Formula; Space group; Case; Theory; Remark; Result
gallium(III) nitride (GaN); -; vacancy–Sn defect pair (VGa–SnGa), net spin 2 μB at charge 0 and 1 μB at charge -1; HISS; such barriers missed their lab check, and real ones can be far lower; "electron capture barrier from Marcus theory (initial charge state 0) 0.64 eV; Marcus barrier height for hole trapping at the defect with charge -1 0.54 eV"
beta-gallia; -; missing Ga atom (VGa), on the Ga site with 4 O neighbours at a mean 1.84 Å, net spin 1 μB at charge 0 and 2 μB at charge -1, in a metastable form at charge 0; DFT-HSE06; "one charge is never the lowest (negative U); may be a broken-symmetry spin state; other motions may carry the capture; the carrier changes its orbital on the way; such barriers missed their lab check, and real ones can be far lower"; electron capture barrier from Marcus theory (initial charge state 0) 0.63 eV
monoclinic hafnium dioxide; -; Ru dopant on a Hf site (RuHf), net spin 2 μB at charge 0 and 1 μB at charge -1; DFT-HSE06; such barriers missed their lab check, and real ones can be far lower; electron capture barrier from Marcus theory (initial charge state 0) 1.32 eV
elemental silicon (Si); -; H–Sn defect pair (Hᵢ–Sn_{Si}), net spin 0 μB at charge +1 and 1 μB at charge 0, in a metastable form at charge 0; DFT-HSE06; "one charge is never the lowest (negative U); such barriers missed their lab check, and real ones can be far lower"; electron capture barrier from Marcus theory (initial charge state +1) 0.00 eV
indium gallium zinc oxide (InGaZnO₄); P2/m, monoclinic; Os dopant on a Ga site (OsGa), with its cations ordered, net spin 2 μB at charge +1 and 3 μB at charge 0; DFT-HSE06; "a lower electronic state was found; from an extrapolated curve; such barriers missed their lab check, and real ones can be far lower"; "electron capture barrier from Marcus theory (initial charge state +1) 0.19 eV; Marcus barrier height for hole trapping at the defect with charge 0 0.55 eV"
sinoite (disilicon dinitride oxide); -; Zn dopant on a Si site (ZnSi), net spin 2 μB at charge 0 and 1 μB at charge -1, in a metastable form at charge -1; HISS; such barriers missed their lab check, and real ones can be far lower; Marcus barrier height for hole trapping at the defect with charge -1 0.11 eV
4H-carborundum; -; Au dopant on a Si site (AuSi), on the hexagonal site of Si, net spin 2 μB at charge -1 and 1 μB at charge -2; HISS; such barriers missed their lab check, and real ones can be far lower; electron capture barrier from Marcus theory (initial charge state -1) 0.77 eV
zinc-blende SiGe; F-43m; Y on Si's site, an ordered alloy, net spin 1 μB at charge 0 and 0 μB at charge -1; HISS; "other motions may carry the capture; such barriers missed their lab check, and real ones can be far lower"; electron capture barrier from Marcus theory (initial charge state 0) 0.54 eV
zinc-blende GaP; F-43m; Au on Ga's site, net spin 1 μB at charge -1 and 0 μB at charge -2; HISS; such barriers missed their lab check, and real ones can be far lower; "electron capture barrier from Marcus theory (initial charge state -1) 2.21 eV; Marcus barrier height for hole trapping at the defect with charge -2 1.59 eV"
germanium (Ge); -; single vacancy (VGe), net spin 0 μB at charge 0 and 1 μB at charge -1; HISS; "the spin is unsure; such barriers missed their lab check, and real ones can be far lower"; "electron capture barrier from Marcus theory (initial charge state 0) 1.07 eV; Marcus barrier height for hole trapping at the defect with charge -1 0.14 eV"
α-Al2O3; R-3c; interstitial H, net spin 0 μB at charge +1 and 1 μB at charge 0; DD-r2SCAN; "one charge is never the lowest (negative U); other motions may carry the capture; one vibration describes it poorly; from an extrapolated curve; such barriers missed their lab check, and real ones can be far lower"; Marcus barrier height for hole trapping at the defect with charge 0 0.35 eV
aluminium nitride (AlN); -; Zn dopant on an Al site (ZnAl), net spin 2 μB at charge +1 and 1 μB at charge 0; DFT-r2SCAN; "one charge would lose its carrier to a band; from an extrapolated curve; such barriers missed their lab check, and real ones can be far lower"; Marcus barrier height for hole trapping at the defect with charge 0 0.17 eV
gallium(III) arsenide (GaAs); -; vacancy–Si defect pair (VAs–SiGa), net spin 0 μB at charge 0 and 1 μB at charge -1; DFT-HSE06; "the same atoms are lower as another defect; other motions may carry the capture; one vibration describes it poorly; such barriers missed their lab check, and real ones can be far lower"; Marcus barrier height for hole trapping at the defect with charge -1 0.29 eV
cubic diamond (carbon); -; substitutional As (AsC), net spin 0 μB at charge +1 and 1 μB at charge 0; DFT-HSE06; such barriers missed their lab check, and real ones can be far lower; electron capture barrier from Marcus theory (initial charge state +1) 0.01 eV
quartz (silicon dioxide); P3₂21, trigonal; Sn–Mg defect pair (SnSi–MgSi), net spin 1 μB at charge -1 and 0 μB at charge -2, in a metastable form at charge -2; DD-r2SCAN; "one vibration describes it poorly; such barriers missed their lab check, and real ones can be far lower"; "electron capture barrier from Marcus theory (initial charge state -1) 2.22 eV; Marcus barrier height for hole trapping at the defect with charge -2 2.00 eV"
cubic indium sesquioxide; -; S dopant on an O site (SO), net spin 0 μB at charge +2 and 1 μB at charge +1; HISS; "a lower electronic state was found; one charge is never the lowest (negative U); from an extrapolated curve; such barriers missed their lab check, and real ones can be far lower"; electron capture barrier from Marcus theory (initial charge state +2) 0.27 eV
β-trisilicon tetranitride; -; vacancy–Si defect pair (VN–SiN), on the N site with 3 Si neighbours at a mean 1.73 Å and the N site with 3 Si neighbours at a mean 1.74 Å, net spin 1 μB at charge +1 and 0 μB at charge 0, in a metastable form at charge 0; DD-r2SCAN; such barriers missed their lab check, and real ones can be far lower; Marcus barrier height for hole trapping at the defect with charge 0 0.68 eV
monoclinic zirconium oxide; P2₁/c, monoclinic; S dopant on an O site (SO), on the O site with 3 Zr neighbours at a mean 2.09 Å, net spin 1 μB at charge +1 and 0 μB at charge 0; DD-r2SCAN; "it has rearranged away from the named sites; one charge is never the lowest (negative U); such barriers missed their lab check, and real ones can be far lower"; electron capture barrier from Marcus theory (initial charge state +1) 1.57 eV
HfZrO4; Pc; Co on Hf's site, net spin 4 μB at charge -1 and 3 μB at charge -2; DFT-r2SCAN; "a real capture probably passes through an excited state; the host also self-traps holes; such barriers missed their lab check, and real ones can be far lower"; Marcus barrier height for hole trapping at the defect with charge -2 0.12 eV